DFT results

[B2GP-PLYP-D3(BJ)//ωB97X-D3(BJ)] gas-phase dissociative ionization e⁻ + IrCp(CO)(py) → Ir(CO)(py)⁺ + Cp + 2 e⁻, py: pyridine (remark: not checked against measurements): thermochemical threshold Eth(0 K) = 10.57 eV